DFT results

According to r2SCAN meta-GGA, the (001) HgPt₄Pd₂Mg₅ surface in #123 (remark: on (001), S nearest to Hg, H to Pd) has an energy barrier for dissociating gaseous H₂S on the surface (r²SCAN) of 0.18 eV, a r2SCAN activation energy for dissociation of adsorbed H₂S of 0.47 eV and a r²SCAN transition state energy for dissociative chemisorption of H₂S of 0.18 eV.